compound  system  method  remark  ionization potential (IP) [eV]
SnPtSe4  ultrathin sheet  DFT-PBE  -  5.91
ordered GeTe0.5Se0.5  ultrathin sheet, +2% uniaxial strain along the shortest lattice vector  HSE06@PBE  doubtful  4.67
HfSnS4  ultrathin sheet  MS2  -  6.93
ZrSeTe  ultrathin sheet  DFT-HSE06  doubtful  6.09
ordered W0.5Mo0.5S2  ultrathin sheet  DFT (LDA)  -  6.02
PdPtSe2S2  ultrathin sheet, +2.25% uniaxial strain along the shortest lattice vector  SCAN  -  5.56
ordered Hf0.5Zr0.5Se2  ultrathin sheet, biaxial strain ε_∥ = +3%  HSE06@PBE  -  6.19
BiTeI  ultrathin sheet, biaxial strain ε_∥ = +0.75%  PBEsol+D3  doubtful  5.60
SnSe2  ultrathin sheet  DFT-HSE06  -  6.48
WSeTe  ultrathin sheet, +2.25% uniaxial strain along the shortest lattice vector  DFT-r2SCAN  doubtful  5.53
HfSSe  ultrathin sheet, biaxial strain ε_∥ = +2.25%  rSCAN  doubtful  6.35
ordered SiAs0.5P0.5  ultrathin sheet, biaxial strain ε_∥ = +2%  DFT-HSE06  doubtful  6.16
PtSe2  sheet, +1% biaxial strain in its plane  DFT-r2SCAN  -  6.01
CuCl  ultrathin sheet  DFT (LDA)  -  6.03
Mo2S3Se  sheet, +0.5% biaxial strain in its plane  HSE06@PBE  doubtful  5.68
WS2  ultrathin sheet  DFT-PBEsol  -  5.71
GeSb2Se4  ultrathin sheet  DFT-HSE06  doubtful: the step to a band edge, which was taken from another method's bands, may not hold here  5.07
CaH2O2  ultrathin sheet, biaxial strain ε_∥ = +3%  DFT-r2SCAN  -  5.23
HgPSe2S  ultrathin sheet  DFT-r2SCAN  -  6.06
GaAsSe2Te  ultrathin sheet, at the lattice parameters of ScAsSe2Te  DFT-PBEsol  doubtful  5.63
ZrS2  sheet, on the lattice of SnS2  DFT-PBE  -  6.55
ordered SnSe0.5Te0.5  ultrathin sheet  RPBE  -  4.20
HfSnS2Se2  ultrathin sheet, -3% in-plane uniaxial strain perpendicular to the shortest lattice vector  DFT-HSE06  doubtful  6.31
Sb2Te3  sheet  HSE03  -  5.20